| formula | system | method | remark | Hf 4f7/2 chemical shift referenced to the substrate's own Hf 4f7/2 line [eV] |
|---|---|---|---|---|
| bare monoclinic HfO2(001) | surface Hf atom (bonded to 6 O, and to O of the adsorbate; 1.1 Å below the adsorbate-free surface's top heavy atom) beside intact adsorbed Si(OEt)4, coverage 0.95 per nm² | PBEsol ΔSCF on r²SCAN+rVV10 geometries | its lab check passed, but had no case like this; the surface is metastable, as it has a lower form; partly dissociated, with a bond stretched by over 18%; at best metastable, as a reacted form is lower; less sure for a transition metal in a compound | 0.31 |